DFT (PBE) run on monoclinic AlGaO3 (Cm), at 20 gigapascals finished: relative volume change = -13.37 %
DFT (PBE) run on hexagonal lithium bismuthide (P63/mmc), -2.4% uniaxial deformation along [0001], cell otherwise fixed (remark: doubtful) finished: static dielectric constant ε0 = 14.3